Simulation summary

formula & case & method & remark & result \\
\hline
rutile (TiO2) & rhodium on the titanium site, spin-3/2 center with charge +2 and roughly C2 symmetry & DD-PBE0 on HSE06 geometries & the ground state is unsure & summed spin population Σρ(O) 1.77 electrons; summed spin population Σρ(Rh) 1.28 electrons; summed spin population Σρ(Ti) -0.06 electrons \\
gas-phase reaction Rh(acac)(cod) + SiH2Cl2 → Rh(SiH2Cl)(acac)(cod)Cl & acac: acetylacetonate, cod: 1,5-cyclooctadiene & ωB97X-D3(BJ) & a species has a lower, rearranged form & Si···Cl distance for the cleaved bond in the product 2.62 Å; BO_Mayer(Si–Cl) of the broken bond in the product 0.27; r(Rh–Si) for the bond formed in the product 2.35 Å; Mayer bond order between the newly bonded Rh and Si atoms in the product 0.81; r(Rh–Cl) for the bond formed in the product 2.34 Å; Mayer bond order between the newly bonded Rh and Cl atoms in the product 0.80 \\
isolated Fe adatom at the A-type step (square microfacet) of Au(111) & - & transition-state theory on r2SCAN+rVV10 & this method missed its lab check on barriers; the adatom is metastable, as it's lower once it enters or rearranges the surface & Γ_hop per path on the terrace at 25 °C 4.6e+10 s⁻¹; Γ_hop per path on the terrace at 100 °C 9.8e+10 s⁻¹ \\
W_Se in free-standing monolayer 2H-MoSe2 & - & rev-vdW-DF2 & such values missed their lab check & ε(2+/+) − E_v -0.31 eV; E_c − ε(2+/+) 1.81 eV; ε(+2/+1) vs. vacuum -5.85 eV; ε(+/0) − E_v 0.39 eV; E_c − ε(+/0) 1.11 eV; ε(+1/0) vs. vacuum -5.15 eV \\
SiO2 on relaxed Si0.25Ge0.75(001) & Ge atom (bonded to 1 Si at 2.50 Å and 2 Ge at 2.54 to 2.56 Å; 0.0 Å from the defect's centre; 0.1 Å into the Si0.25Ge0.75 from the interface) at a Ge dangling bond (backed by two Ge and one Si) (charge -1; 0.1 Å into the Si0.25Ge0.75 from the interface) in a stack & r2SCAN ΔSCF on HSE06 geometries & atoms' shifts narrowly missed their lab check; one small model of the interface; the alloy is an ordered stand-in & Ge 2p core-level shift (CLS) from the mean binding energy inside the Si0.25Ge0.75 in the absence of the defect -1.18 eV \\
amorphous In-Ga-Zn oxide (In:Ga:Zn = 2:3:1) & In atom (bonded to 6 O; 3.94 Å from the defect) at an O vacancy with one H 4.2 Å away (charge -1; as H on metal; the missing O was bonded to 2 In and 2 Ga; the metals nearest to the vacant site are In at 1.6 Å, Zn at 1.8 Å, Ga at 1.9 Å, Ga at 3.1 Å and Ga at 3.6 Å) & DFT-r2SCAN & not checked against measurements; a learned potential made the glass; it may ionize in a larger cell; metals trap two of the electrons, and in HSE06 such forms are almost never as stable as charge +1; without the cell's charged background, about 0.2 eV higher per unit of positive charge; with the core hole its sign may differ & initial-state In 1s core-level shift (CLS) from the mean In binding energy in the defect-free film 0.11 eV; initial-state In 1s core-level binding energy shift relative to the same atom in the defect-free structure -0.03 eV \\
SiO2 on fully strained Si0.75Ge0.25(001) (a_∥ = a_Si) & Si dangling bond (backed by two Si and one Ge, a centre of the Pb family) with added H near the interface, located in Si0.75Ge0.25, interface 1 at a distance of 0.9 Å & HISS & one site in one model; a lower structure may be missing; the same calculation in HSE06 missed its lab check & ΔE_rxn for passivation at E_F = (E_C + E_V)/2 of Si0.75Ge0.25 (molecular H2 reservoir, negative = exothermic) -1.24 eV \\
amorphous oxide of In and Zn in the atomic ratio 1:3 & Zn atom (bonded to 4 O; 3.81 Å from the defect) at an O vacancy holding one H (charge +1; as H on metal; the missing O was bonded to 1 In and 3 Zn; nearest metals In at 1.8 Å, Zn at 2.1 Å, Zn at 2.2 Å, Zn at 2.2 Å and In at 3.3 Å) & LAK on r2SCAN geometries & such values missed their lab check; a learned potential made the glass & ⁶⁷Zn quadrupole coupling constant (C_Q) -15.8 MHz \\
reaction Ni(iPr-amd)2* → Ni(iPr-amd)* + iPr-amd* on Al/Ni-terminated NiAl(110) precovered with 0.6 iPr-amd per nm² & 1.64 nm² cell, iPr-amd: N,N'-diisopropylacetamidinate & harmonic transition-state theory on optB88-vdW//rev-vdW-DF2 & the same calculation in rev-vdW-DF2 missed its lab check on clean surfaces' barriers; the layer rearranges into a higher form than its reference, and a lower one may exist; the barrier may be far too high, as the path may not begin at the reactant's lowest pose; the barrier may be far too high, as the top wasn't joined to the reactant; no saddle, as the path falls straight to the products; may be too fast, as any rise to the separated fragments isn't counted & log10(k_f/s⁻¹) at 200 °C 2.1; log10(k_f/s⁻¹) at 300 °C 3.8; log10(k_f/s⁻¹) at 400 °C 5.0 \\
the gas-phase protolysis Ti(N(CH3)2)2Cl2 + CH3OH → Ti(N(CH3)2)2(CH3O)Cl + HCl & - & transition-state theory with Eckart tunneling on r2SCAN-D4//ωB97X-D3(BJ) & the same calculation in ωB97M-V missed its lab check on rates & log10 of the high-pressure-limit rate constant (cm³ molecule⁻¹ s⁻¹) at 100 °C -15.5; log10 of the high-pressure-limit rate constant (cm³ molecule⁻¹ s⁻¹) at 200 °C -15.4; log10 of the high-pressure-limit rate constant (cm³ molecule⁻¹ s⁻¹) at 300 °C -15.3; log10 of the high-pressure-limit rate constant (cm³ molecule⁻¹ s⁻¹) at 400 °C -15.2 \\
interstitial hydrogen impurity just beneath the (111) face of molybdenum & least strongly bound atom of the H adlayer (15.5 nm⁻², 8 per cell), lowest-energy site at a depth of 2.15 to 4.3 Å, other adatoms remaining on the surface & BEEF-vdW on rescaled rev-vdW-DF2 geometries & the same calculation in rev-vdW-DF2 missed its lab check on pure metals & E − E(H on surface) 0.80 eV \\
monoclinic HfO2(-111) hydroxylated to 2.3 terminal OH/nm² and 2.3 bridging OH/nm², with 2.3 H2O/nm² & reaction O-H* + MoO2Cl2 → O-MoO2Cl* + HCl (first ligand exchange), simulation cell of area 1.31 nm² & r2SCAN+rVV10 & - & vacuum-aligned highest occupied eigenvalue of the initial slab -6.56 eV; E_LUMO of the slab vs. vacuum (before the step) -1.74 eV \\
hexagonal 2H-MoTe2 (P63/mmc) with Mo sites 4.17% occupied by Nb (5.4×10²⁰ dopants/cm³) & layered bulk, periodic dopants (q = 0), undoped r2SCAN+rVV10 cell, w/o SOC & r2SCAN on r2SCAN+rVV10 geometries & not checked against measurements; the sampled k-points may miss some valleys & distance of E_F below the VB edge (undoped host, equal number of holes, jellium countercharge) 0.138 eV \\
the first transition state in the aqueous cleavage of the Si-Si bond of Si(SiH3)(OH)2-SiH3 (a cluster model of silicon) by HF2⁻ & 6 further explicit waters, etchant at 1 mol/L, associative path; at this point: Si-F forms & B3LYP-D4/C-PCM & - & interatomic distance r(Si-Si) for the bond to the departing group 2.388 Å; imaginary-mode frequency ν_i (magnitude) 120 1/cm; incipient Si–F bond length 2.091 Å; attack angle relative to the bond to the leaving group 177 ° \\
bilayer of H-MoSeTe (Se-Mo-Te from the bottom) in AbA CaC stacking & site order: bottom to top, uppercase = anion & DFT (LDA) & not checked against measurements & energy measured from that of the AbA BcB registry 12.23 meV per unit cell; perpendicular distance between facing atomic planes of neighbouring layers 3.210 Å; electrostatic potential of the top vacuum region relative to the bottom one 1313.0 mV; rigid-layer shear (C) mode frequency 17.1 1/cm; LB mode frequency (rigid-layer approximation) 27.7 1/cm \\
rocksalt MgO & platinum on the magnesium site, charge +1, spin 1/2, about D4h symmetry, nucleus: Mg with 6 O at 2.07 to 2.18 Å, 4.24 Å from the atom with the most spin, mean of 4 alike & PBEsol on HSE06 geometries & the isotropic part lacks core polarization & isotropic hyperfine constant a(²⁵Mg) -0.61 MHz; anisotropic ²⁵Mg hyperfine coupling constant b (A∥ = a + 2b) -0.10 MHz \\